First-principles data

antipolar Pbca phase of HfO2 with Ba substituted on 6.25% of the cation sites and 3.12% of the O sites vacant for charge compensation, clamped to the polar phase's (001) plane at 0% biaxial strain, in its own lowest orientation, one quasi-random Hf30Ba2O62 cell; HSE06 on r2SCAN+rVV10 geometries (remark: not checked against measurements); computed bandgap energy (counting any defect levels): 5.74 eV
Rh in place of one Si atom 3.3 Å below the Ni/Si-terminated NiSi(010) surface, axes b < a < c; rev-vdW-DF2; signed vertical distance of Rh above the clean slab's top atoms: -2.96 Å; off-center displacement of Rh: 0.63 Å; distance from the rhodium atom to its nearest silicon neighbor: 2.37 Å; distance from the rhodium atom to its nearest nickel neighbor: 2.55 Å; Bader charge of the rhodium atom: -0.54 e; maximum host-atom displacement Δr_max: 0.92 Å
MoF5* → MoF4* + F* on Mo(110) precovered with 10.7 NH/nm², 1.12 nm² cell; harmonic transition-state theory on optB88-vdW//rev-vdW-DF2 (remark: the same calculation in rev-vdW-DF2 missed its lab check on clean surfaces' barriers; the layer rearranges into a higher form than its reference, and a lower one may exist; an adsorbed state may be short-lived; it may split as it lands; the barrier may be too high, as the path starts above the reactants' lowest state; the saddle has no imaginary mode on a rigid slab; may be too fast, as any rise to the separated fragments isn't counted); log10 of the forward rate coefficient in s⁻¹ at 200 °C: 6.8; log10 of the forward rate coefficient in s⁻¹ at 300 °C: 7.9; log10 of the forward rate coefficient in s⁻¹ at 400 °C: 8.7
SrTiO3 in the amorphous state, reaction Ti-O + NH3 → Ti-NH2 + H-O of one molecule with one Ti-O bond, lowest found in a search over such bonds; r2SCAN+rVV10 (remark: this method missed its lab check on reaction energies; a learned potential made the glass; the search is unsure in glasses with a metal; the attacked bond doesn't fully break); energy of the product minus that of the free molecule plus the empty glass: -0.09 eV
H2* on Si-terminated PtSi(011) (b < a < c) at a preadsorbed Pt coverage of 12.7 nm⁻², 1.58 nm² cell; rev-vdW-DF2 (remark: this method missed its lab check on clean surfaces; the surface itself rearranges; the layer rearranges into a lower form than its reference; it may split as it lands; the layer is metastable); binding energy to the surface (negative if bound): -0.18 eV
a-SiO2, 2.1 –OSiMe3 + 2.1 –OH per nm², recoil ejection of Si(CH3)3 from the surface, kick along the outward normal to the group Si(CH3)3 as a whole, which has 1 Si-O bond to the surface and whose Si lies 2.09 Å below the highest atom, 1.45 nm² cell at 0 K; r2SCAN (remark: a learned potential made the glass; on a coarse k-mesh that may miss the band edges); computed slab band gap before the recoil: 5.70 eV
Ca adatom on a free-standing 1H-NbS2 monolayer containing a single top-layer S vacancy, where it lands from above, in a periodic sheet of 47 atoms; rev-vdW-DF2; adatom-side work function: 4.68 eV
reaction CoH(PF3)4* → CoH(PF3)3* + PF3* on Co/Si-terminated CoSi(100) precovered with 5.1 CH3 per nm², 1.56 nm² cell; r2SCAN+rVV10//rev-vdW-DF2 (remark: the same calculation in rev-vdW-DF2 missed its lab check on clean surfaces' barriers; only an estimate, as no saddle converged; the slab's lower magnetic state isn't used; the clean surface's value is doubtful); transition-state destabilization relative to the clean surface, both energies referenced to the gas (positive = less stable): 1.45 eV
a-In-Ga-O (cation ratio In:Ga = 3:1), O atom (bonded to 2 In and 1 Ga; 3.73 Å from the defect) at interstitial H (charge +1; as a hydroxyl; nearest metals In at 2.7 Å, In at 2.7 Å, In at 2.8 Å, In at 2.9 Å and In at 3.0 Å); r2SCAN (remark: such values missed their lab check; a learned potential made the glass; includes a lasting rearrangement of the glass); C_Q(¹⁷O): 5.13 MHz; quadrupolar asymmetry: 0.42
step Al(C2H5)3I* → Al(C2H5)2I* + C2H5* on the θ phase of CuAl2, (101) facet, Al/Cu-terminated; r2SCAN+rVV10//rev-vdW-DF2 (remark: the same calculation in rev-vdW-DF2 missed its lab check; the surface itself rearranges; the barrier may be too low, as DFT didn't follow the whole path); intrinsic activation energy of the surface step, from the adsorbed reactant: 0.57 eV
cubic HfN [Fm-3m], randomly placed W atoms on Hf sites, 12.0 per 100 lattice sites, or 24% of the Hf sites, atoms at rest, averaged over directions; r2SCAN + Kubo-Greenwood on PBEsol geometries; electrical resistivity in the T → 0 limit: 169 μΩ cm; specific residual resistivity of the defects ρ_0/c: 14 μΩ cm per % of sites
Si(100)-(2×1) with every dimer capped by one NH2 and one H, the NH2 groups aligned on one side of the row, surface N atom (bonded to 2 H and Si, and to Si of the adsorbate; donating an H bond to N; 0.1 Å below the adsorbate-free surface's top heavy atom) beside intact adsorbed Si2Cl6, coverage 0.85 per nm²; PBEsol ΔSCF on r2SCAN+rVV10 geometries (remark: its lab check passed, but had no case like this); N 1s core ionization energy (relative to the vacuum level of the surface with no adsorbate, calibrated using one experimental peak): 403.70 eV
Ge dangling bond (backed by three O) with Al in place of the Ge near the interface of GeO2 on Ge(001), 3.6 Å into the amorphous GeO2 from interface 2; HISS (remark: one site in one model; a nearby site is lower; a lower state of another sort isn't counted; includes a wider rearrangement of the stack; a hybrid's energy for a metal is a doubtful reference; not checked against measurements); passivation reaction energy (negative if exothermic) exchanging atoms with fcc Al and Ge (Fermi level at mid-gap of Ge): -4.58 eV
a-In-Ga-O (cation ratio In:Ga = 1:1), O atom (bonded to 3 Ga; 3.72 Å from the defect) at an O vacancy with one H 3.7 Å away (charge -1; as H on metal; the missing O was bonded to 1 In and 2 Ga; the metals nearest to the vacant site are In at 1.5 Å, In at 2.0 Å, In at 2.4 Å, In at 3.3 Å and Ga at 3.3 Å); LAK on r2SCAN geometries (remark: such values missed their lab check; a learned potential made the glass; it may ionize in a larger cell; metals trap two of the electrons, and in HSE06 such forms are almost never as stable as charge +1); C_Q(¹⁷O): 5.37 MHz
β-Si3N4(0001) covered with NH2 (6.0 nm⁻²) and NH (6.0 nm⁻²), band of the skeletal bend at C bonded to three C and Ru (mixed with the C-C stretch of CH2 bonded to two C; antisymmetric Ru-C stretch of CH bonded to two C and Ru; the lower in wavenumber of 2 such; one mode per cell) at the reacting site after the step N-H* + Ru(EtCp)(dmpd) → N-Ru(EtCp)* + Hdmpd (dmpd = 2,4-dimethylpentadienyl), 1.5 nm² cell; r2SCAN+rVV10 (remark: the product may have lower forms); portion of the band attributable to the stated motion: 24 %
bare WC(0001), ending in W, ordered monolayer of the carboxylic acid C9H18O2 (R-COOH → RCOO* + ½ H2, R = octyl), 3.9 molecules per nm², 2 per cell; rev-vdW-DF2 (remark: not checked against measurements; a carboxylate has bent over, and binds through its carbon too); energy of reaction per attached molecule starting from the unfunctionalised substrate and the gas (negative if downhill): -2.56 eV; reaction energy per unit area relative to the uncoated surface and gas-phase molecules (negative = favorable): -10.0 eV/nm²
single S atom adsorbed on Cu(100); r2SCAN+rVV10; d_min(adatom–Cu) at the lowest-energy adsorption site: 2.26 Å; vertical adatom height in the most favourable adsorption site, referenced to the clean surface's outermost atom: 1.41 Å; Bader charge in the ground-state adsorption site: -0.71 e; unsigned Hirshfeld spin moment of the adatom in its ground-state adsorption site: 0.00 Bohr magnetons
reconstructed, unterminated monoclinic HfO2 (001), one impact of a neutral 25 eV Ar atom, incident along the normal, aimed at a point 0.1 Å from the highest Hf atom, on a line that passes 1.72 Å from O at the top and 0.10 Å from Hf 0.9 Å below the top, slab at 0 K, depths below the host's highest atom, negative above it; r2SCAN molecular dynamics (remark: one trajectory, not a mean); instantaneous slab kinetic energy (t = 39.9 fs): 11.07 eV; instantaneous slab kinetic energy (t = 48.6 fs): 9.22 eV; instantaneous slab kinetic energy (t = 57.1 fs): 7.04 eV; instantaneous slab kinetic energy (t = 65.6 fs): 5.80 eV; instantaneous slab kinetic energy (t = 107.8 fs): 5.22 eV; instantaneous slab kinetic energy (t = 275.8 fs): 6.52 eV
4H-SiC [P63mc], carbon-chlorine pair (CSi–ClC), on the hexagonal site of C and the quasi-cubic site of Si, net spin 0 μB at charge +3 and 1 μB at charge +2, in a metastable form at charge +2; HISS (remark: such barriers missed their lab check, and real ones can be far lower); hole capture barrier E_b (classical, CCD, initial charge state q = +2): 0.27 eV; activation barrier for capture of a hole at charge +2, Marcus model: 0.31 eV
amorphous indium gallium zinc oxide with an atomic ratio of In:Ga:Zn = 1:4:1, O atom (bonded to 3 Ga; 2.82 Å from the defect) at an O vacancy (charge 0; the missing O was bonded to 2 Ga and 1 Zn; nearest metals Ga at 1.5 Å, Ga at 1.6 Å, Zn at 2.7 Å, Ga at 3.0 Å and Ga at 3.5 Å); LAK on r2SCAN geometries (remark: such values missed their lab check; a learned potential made the glass); C_Q(¹⁷O): 5.85 MHz
amorphous In-Ga-Zn oxide (In:Ga:Zn = 1:3:2), O atom (of a hydroxyl; neighbours Ga at 1.95 Å (which has 5 O), Ga at 1.99 Å (5 O); H at 0.974 Å; 0.97 Å from the defect) at interstitial H (charge +1; as a hydroxyl; nearest metals Ga at 2.5 Å, Ga at 2.5 Å, Ga at 3.3 Å, Zn at 3.4 Å and Ga at 3.5 Å); r2SCAN ΔSCF (remark: a learned potential made the glass; without the cell's charged background, about 0.2 eV higher per unit of positive charge); O 1s BE shift vs. mean O BE of the defect-free film: 2.11 eV
Cu-decorated Σ5 (310)[001] symmetric tilt GB in face-centred cubic Ir, substituting for Ir, 1.07 solute atoms per nm²; PBEsol with spin–orbit coupling + Landauer transport (remark: the same calculation in r2SCAN missed its lab check on pure metals' clean boundaries; may not be converged); excess specific resistance relative to the clean boundary: -0.017 fΩ m²; specific resistance: 0.809 fΩ m²; ⟨R⟩, average electron reflection probability: 61.2 %; Landauer conductance per unit area: 0.7568 ×10¹⁵ S/m²
Ga2O3 in the amorphous state, O atom (bonded to 3 Ga; to 4 Ga without the defect; 2.87 Å from the defect) at an O vacancy with one H 2.9 Å away (charge -1; as H on metal; the missing O was bonded to 3 Ga; the metals nearest to the vacant site are Ga at 1.3 Å, Ga at 1.6 Å, Ga at 2.6 Å, Ga at 3.5 Å and Ga at 3.5 Å); HSE06 on r2SCAN geometries (remark: such values missed their lab check; a learned potential made the glass; metals trap two of the electrons); C_Q(¹⁷O): 5.02 MHz
H-terminated Ge(111) (one H per surface Ge atom), etch step (*Ge)SiH2Cl + HCl(g) → *GeH + SiH2Cl2(g) (HCl breaking the last Si-Ge back bond), 1.25 nm² cell; r2SCAN+rVV10 (remark: its k-points omit Γ, so the gap may be too wide); highest occupied level of the slab relative to the vacuum level before reaction: -4.82 eV; vacuum-referenced lowest unoccupied eigenvalue of the slab prior to the step: -3.33 eV; vacuum-referenced energy of the slab's highest occupied state after reaction and desorption of any volatile product: -4.69 eV